## cubic In4BiSb3 (No. 215), +1.6% uniaxial strain along [001]
r²SCAN results
calculated electronic band gap: 0.00 eV

## monoclinic GaSb2BP4 (No. 6)
r²SCAN results
volume: 22.4 Å^3/atom

## rhombohedral RbLi2Sb (No. 160)
GGA-PBEsol results
bulk modulus B0: 17 GPa

## RbLiCd3O4 (Cm)
TASK results
orientationally averaged effective hole mass (harmonic average): 1.146 m0

## trigonal Ti2RuAl3 (No. 156)
PET-OMAD-S (machine-learned potential) results
volume: 15.5 Å^3/atom

## orthorhombic Sn3Ge2 (No. 44)
r²SCAN results
remark: without LO-TO splitting
highest optical phonon frequency at Γ: 234 cm^-1

## orthorhombic TaNb2Cr2Mo (No. 65), -1.2% biaxial strain in the (010) plane
DFT-LDA results
density of states within about 0.2 eV of the Fermi energy: 0.734 states/eV per atom
energy relative to the unstrained structure: 4.836 meV per atom
average in-plane stress (tensile positive): -4.606 GPa

## AuInS2 (R-3m)
GGA-PBEsol results
frequency of the lowest Γ-point optical mode (negative values denote imaginary frequencies): 63.15 cm^-1